DFT (r2SCAN) predicts that Mg8PtAg2 (space group C2/m) has a L* of 90, an a* (CIELAB colour) of -3, a CIE b* of 3 and a CIELAB chroma of 4.

DFT (r2SCAN) gives Hf2CuC (space group Cmcm) a L* of 74, an a* (CIELAB colour) of 0.00, a CIE b* of 7 and a CIELAB chroma of 7.

DFT (r2SCAN) gives Ca1 Ir1 Si1 (space group #129) a L* of 76, an a* (CIELAB colour) of -4, a CIE b* of 14 and a CIELAB chroma of 15.

DFT (r2SCAN) predicts that Au1 Ba4 Pd2 (space group #122) has a L* of 66, an a* (CIELAB colour) of 12, a CIE b* of -5 and a CIELAB chroma of 14.

DFT (r2SCAN) gives Fe1 Ir1 (space group #141) a L* of 86, an a* (CIELAB colour) of -2, a CIE b* of 1 and a CIELAB chroma of 2.

DFT (r2SCAN) gives C3 Hf4 N2 Sc1 (space group #166) a L* of 65, an a* (CIELAB colour) of -7, a CIE b* of -2 and a CIELAB chroma of 7.

DFT (r2SCAN) predicts that Ag1 Cu3 Y2 (space group #99) has a L* of 75, an a* (CIELAB colour) of -1, a CIE b* of 1 and a CIELAB chroma of 1.

DFT (r2SCAN) gives Ca2 La2 Pt2 Rh1 (space group #12) a L* of 73, an a* (CIELAB colour) of 1, a CIE b* of 1 and a CIELAB chroma of 2.

DFT (r2SCAN) gives S5 Sc6 Zn1 (space group #12) a L* of 78, an a* (CIELAB colour) of 0.00, a CIE b* of 14 and a CIELAB chroma of 14.

DFT (r2SCAN) predicts that IrNb3S6 (space group P6322) has a L* of 70, an a* (CIELAB colour) of -1, a CIE b* of 3 and a CIELAB chroma of 3.

DFT (r2SCAN) predicts that Ca8Au2Bi (space group C2/m) has a L* of 79, an a* (CIELAB colour) of 1, a CIE b* of 9 and a CIELAB chroma of 9.

DFT (r2SCAN) gives Cu1 Ni1 Ta1 (space group #187) a L* of 81, an a* (CIELAB colour) of 0.00, a CIE b* of -1 and a CIELAB chroma of 1.

r2SCAN+rVV10 predicts that Bi4 In1 La2 (space group #115) has a L* of 77, an a* (CIELAB colour) of -1, a CIE b* of 0.00 and a CIELAB chroma of 1.

DFT (r2SCAN) gives La4Ir2Pt (space group I-42d) a L* of 72, an a* (CIELAB colour) of 2, a CIE b* of -8 and a CIELAB chroma of 8.

DFT (r2SCAN) gives LaCu2Ag (space group Cmcm) a L* of 79, an a* (CIELAB colour) of 5, a CIE b* of 7 and a CIELAB chroma of 8.

DFT (r2SCAN) gives Au2 Ca8 In1 (space group #12) a L* of 83, an a* (CIELAB colour) of -1, a CIE b* of 3 and a CIELAB chroma of 3.

DFT (r2SCAN) predicts that B4 Ir3 Pd2 Y2 (space group #69) has a L* of 73, an a* (CIELAB colour) of 2, a CIE b* of 10 and a CIELAB chroma of 10.

DFT (r2SCAN) predicts that Si3 V5 (space group #140) has a L* of 79, an a* (CIELAB colour) of 0.00, a CIE b* of 2 and a CIELAB chroma of 2.

DFT (r2SCAN) gives Al1 Pd1 Sc2 (space group #123) a L* of 77, an a* (CIELAB colour) of 1, a CIE b* of 3 and a CIELAB chroma of 3.

r2SCAN+rVV10 gives Nb1 Se4 Ti1 (space group #10) a L* of 63, an a* (CIELAB colour) of 12, a CIE b* of 9 and a CIELAB chroma of 15.

DFT (r2SCAN) gives Co1 In1 Zn1 Zr1 (space group #216) a L* of 75, an a* (CIELAB colour) of 1, a CIE b* of 0.00 and a CIELAB chroma of 1.

DFT (r2SCAN) gives Nb2 Te3 (space group #11) a L* of 70, an a* (CIELAB colour) of 1, a CIE b* of -1 and a CIELAB chroma of 1.

DFT (r2SCAN) predicts that Ag8 Cu1 (space group #71) has a L* of 96, an a* (CIELAB colour) of -1, a CIE b* of 11 and a CIELAB chroma of 11.

DFT (r2SCAN) predicts that Mg1 Sc2 Y3 (space group #123) has a L* of 76, an a* (CIELAB colour) of -3, a CIE b* of -2 and a CIELAB chroma of 4.

r2SCAN+rVV10 gives SrYTe2 (space group R-3m) a L* of 41, an a* (CIELAB colour) of 1, a CIE b* of -15 and a CIELAB chroma of 16.

DFT (r2SCAN) predicts that La3 Mg1 Pd8 (space group #160) has a L* of 76, an a* (CIELAB colour) of 2, a CIE b* of 0.00 and a CIELAB chroma of 2.

DFT (r2SCAN) predicts that Ba1 In7 (space group #123) has a L* of 85, an a* (CIELAB colour) of -1, a CIE b* of -2 and a CIELAB chroma of 2.

DFT (r2SCAN) predicts that Cu1 S2 (space group #166) has a L* of 68, an a* (CIELAB colour) of 15, a CIE b* of 34 and a CIELAB chroma of 37.

DFT (r2SCAN) gives N3 Sc4 Si1 (space group #194) a L* of 68, an a* (CIELAB colour) of 7, a CIE b* of 4 and a CIELAB chroma of 8.

DFT (r2SCAN) gives Mg3 Pd4 Ti1 (space group #123) a L* of 81, an a* (CIELAB colour) of 0.00, a CIE b* of 7 and a CIELAB chroma of 7.

DFT (r2SCAN) predicts that Al5 Rh4 Zr1 (space group #123) has a L* of 76, an a* (CIELAB colour) of 2, a CIE b* of 5 and a CIELAB chroma of 6.

DFT (r2SCAN) gives Al1 Si1 W1 (space group #43) a L* of 74, an a* (CIELAB colour) of 1, a CIE b* of 4 and a CIELAB chroma of 4.